When MgCd3 (P63/mmc) is measured, the superconducting temperature is 0.185 K (DO_19). We ran anisotropic Eliashberg theory in PBEsol on D019 MgCd<sub>3</sub> and found that its superconducting temperature by anisotropic Eliashberg theory is 0.0 K.

When cubic Na<sub>2</sub>HgPb intermetallic [F-43m] is calculated with anisotropic Eliashberg theory in PBEsol, the superconducting temperature by anisotropic Eliashberg theory is 0.0 K.

We ran anisotropic Eliashberg theory in PBEsol on CuTlIn [F-43m] and found that its superconducting temperature by anisotropic Eliashberg theory is 0.2 K.

We ran anisotropic Eliashberg theory in PBEsol on orthorhombic LuSn<sub>2</sub> intermetallic [Cmcm] and found that its superconducting temperature by anisotropic Eliashberg theory is 0.3 K.

We ran anisotropic Eliashberg theory in PBEsol on SrAu4Cd2 [I4/mmm] and found that its superconducting temperature by anisotropic Eliashberg theory is 0.0 K.

We ran anisotropic Eliashberg theory in PBEsol on tetragonal CaGa<sub>2</sub>Al<sub>2</sub> intermetallic [I4/mmm] and found that its superconducting temperature by anisotropic Eliashberg theory is 0.7 K.

When La4Th [I4/m] is calculated with anisotropic Eliashberg theory in PBEsol, the superconducting temperature by anisotropic Eliashberg theory is 10.7 K.

We ran anisotropic Eliashberg theory in PBEsol on tetragonal MgPt intermetallic [P4/mmm] and found that its superconducting temperature by anisotropic Eliashberg theory is 0.0 K.

Measurements on LaPtSi (I41md) find a superconducting temperature of 3.48 K (tI12). We ran anisotropic Eliashberg theory in PBEsol on tetragonal lanthanum platinum silicide LaPtSi [I4<sub>1</sub>md] and found that its superconducting temperature by anisotropic Eliashberg theory is 6.3 K.

We ran anisotropic Eliashberg theory in PBEsol on cubic rhenium trioxide [Pm-3m] and found that its superconducting temperature by anisotropic Eliashberg theory is 0.0 K.

We ran anisotropic Eliashberg theory in PBEsol on trigonal lithium niobium sulfide LiNb<sub>2</sub>S<sub>4</sub> [P-3m1] and found that its superconducting temperature by anisotropic Eliashberg theory is 1.5 K.

When orthorhombic titanium rhodium boride Ti<sub>2</sub>RhB<sub>2</sub> [Cmmm] is calculated with anisotropic Eliashberg theory in PBEsol, the superconducting temperature by anisotropic Eliashberg theory is 1.0 K.

We ran anisotropic Eliashberg theory in PBEsol on trigonal scandium niobium indium carbide ScNb<sub>3</sub>In<sub>2</sub>C<sub>2</sub> [P3m1] and found that its superconducting temperature by anisotropic Eliashberg theory is 0.0 K.

We ran anisotropic Eliashberg theory in PBEsol on AuSbTe [P3m1] and found that its superconducting temperature by anisotropic Eliashberg theory is 2.0 K.

When NbReSi (phase not stated) is measured, the superconducting temperature is 5.1 K. We ran anisotropic Eliashberg theory in PBEsol on hexagonal niobium rhenium silicide NbReSi [P-62m] and found that its superconducting temperature by anisotropic Eliashberg theory is 7.9 K.

We ran anisotropic Eliashberg theory in PBEsol on hexagonal Ti<sub>3</sub>C<sub>2</sub>O [P6<sub>3</sub>/mmc] and found that its superconducting temperature by anisotropic Eliashberg theory is 0.0 K.

In experiments on ScPd2Sn (Fm-3m), the superconducting temperature is 2.25 K (BiF3 type). We ran anisotropic Eliashberg theory in PBEsol on Heusler ScPd<sub>2</sub>Sn and found that its superconducting temperature by anisotropic Eliashberg theory is 2.7 K.

When cubic calcium zirconium technetium hydride CaZrTcH<sub>6</sub> [F-43m] is calculated with anisotropic Eliashberg theory in PBEsol, the superconducting temperature by anisotropic Eliashberg theory is 13.4 K.

We ran anisotropic Eliashberg theory in PBEsol on AuBe5-type ZrCu<sub>5</sub> and found that its superconducting temperature by anisotropic Eliashberg theory is 1.1 K.

When rhombohedral ScZrMoAl<sub>3</sub> intermetallic [R-3m] is calculated with anisotropic Eliashberg theory in PBEsol, the superconducting temperature by anisotropic Eliashberg theory is 0.2 K.

We ran anisotropic Eliashberg theory in PBEsol on TiCu2Zn [Fm-3m] and found that its superconducting temperature by anisotropic Eliashberg theory is 0.0 K.

When orthorhombic YbBi<sub>2</sub> intermetallic [Cmcm] is calculated with anisotropic Eliashberg theory in PBEsol, the superconducting temperature by anisotropic Eliashberg theory is 0.0 K.

We ran anisotropic Eliashberg theory in PBEsol on tetragonal ZrCoGeH [P4/nmm] and found that its superconducting temperature by anisotropic Eliashberg theory is 0.2 K.

We ran anisotropic Eliashberg theory in PBEsol on cubic Na<sub>7</sub>Cd intermetallic [Fm-3m] and found that its superconducting temperature by anisotropic Eliashberg theory is 0.3 K.